{"formula": "SeF", "sg": "#1", "xc": "r²SCAN and r²SCAN+rVV10", "largest component of the Pockels tensor [pm/V]": 10.7, "max. electro-optic FOM (n³r) [pm/V]": 138, "maximum electro-optic figure of merit n³r/ε (ε along the field) [pm/V]": 19.8}
{"formula": "ZrPtGe", "sg": "F-43m", "xc": "r²SCAN", "highest polar longitudinal optical phonon frequency [1/cm]": 225}
{"formula": "In4Se3S", "sg": "P63mc", "xc": "r²SCAN+rVV10 and r²SCAN", "frequency of the most intense Raman mode [1/cm]": 125, "area fraction of the most intense Raman line in per cent": 66, "absolute Raman efficiency of the dominant peak [×10⁻⁹ per cm per sr]": 6700, "Raman scattering efficiency dS/dΩ summed over all modes [×10⁻⁹ per cm per sr]": 10000, "mean optical dielectric constant": 6.93}
{"formula": "cubic K2NiFeC6N6", "xc": "HSE", "high-frequency relative permittivity": 2.77, "refr. index": 1.66, "birefringence magnitude": 0.000, "sub-bandgap reflectance": 0.062, "electronic polarizability volume [Å³ per formula unit]": 23.2}
{"formula": "AgYBaTeSe2", "sg": "#63", "xc": "HSE06 with spin–orbit coupling", "undoped electrical conductivity over relaxation time at 900 K [×10¹⁸ per Ω m s]": 0.00041}
{"formula": "La2O2Te", "sg": "#139", "case": "Te 3d5/2 core level", "xc": "HSE", "BE relative to the VBM [eV]": 568.37}
{"formula": "La3SbO7", "sg": "Cmcm", "case": "at 300 K", "xc": "r²SCAN", "κ_lat [W/m-K]": 2.9, "lattice contribution to thermal conductivity in the isotopically pure limit [W/m-K]": 2.9, "κ_lat (grain size 100 nm) [W/m-K]": 2.2, "phonon thermal diffusivity [mm²/s]": 1.3, "CV per unit volume [MJ/(m³ K)]": 2.21, "anharmonic linewidth/frequency (heat-capacity-weighted, %)": 4.7}
{"formula": "WMoF6", "sg": "R-3", "xc": "r²SCAN+U", "vib. free energy (50 K) [meV per atom]": 51, "vib. free energy (100 K) [meV per atom]": 49, "vib. free energy (200 K) [meV per atom]": 35, "vib. free energy (298 K) [meV per atom]": 13, "vib. free energy (600 K) [meV per atom]": -93, "vib. free energy (1000 K) [meV per atom]": -291}